DFT results

Calculations on TaMo₇N₈ (P3m1, trigonal) with DFT (PBE) yield a density of 9.787 g cm⁻³, an average distance from each atom to its closest neighbor of 2.167 Å, a cell parameter a of 5.761 Å, a lattice constant c of 5.694 Å and an average distance from the Ta site to its 6 nearest neighbors of 2.190 Å.